Calculated properties

formula; case; method; remark; result
HfO2(001) (monoclinic, aminated, 3.8 bridging NH2 + 3.8 bridging OH per nm²); "surface Hf atom (bonded to 5 O and N, and to Cl of the adsorbate; 1.2 Å below the adsorbate-free surface's top heavy atom) beside the adsorbed product of the step N-H* + HfCl4 → N-HfCl3* + HCl, surface coverage 0.95 nm⁻²"; r²SCAN ΔSCF on r²SCAN+rVV10 geometries; "its lab check passed, but had no case like this; the surface is metastable, as it has a lower form; the product may have lower forms; less sure for a transition metal in a compound"; "Hf 4f7/2 chemical shift referenced to the substrate's own Hf 4f7/2 line -0.21 eV; initial-state part of BE(Hf 4f7/2) − BE(substrate Hf 4f7/2) -0.30 eV; final-state term of ΔEB(Hf 4f7/2) relative to the substrate peak 0.09 eV"
(101)-oriented α-cristobalite SiO2 with a single-silanol surface concentration of 4.9 × 10¹⁴ cm⁻²; "Hf atom (in C7H12HfNS; bonded to N, 5 C and S, and to O of the surface) of the adsorbed product of the step O-Hf(C5H5)(NMe2)2* + H2S → O-Hf(C5H5)(NMe2)(SH)* + HNMe2 (earlier: HfCp(NMe2)3 binds at O-H and loses NMe2 as HNMe2), surface coverage 0.61 nm⁻²"; HSE06 ΔSCF on r²SCAN+rVV10 geometries; "not checked against measurements; the product may have lower forms; less sure for a transition metal in a compound"; ΔBE(Hf 4f7/2) relative to Hf bonded to 3 N and 5 C in HfCp(NMe2)3(g) 1.23 eV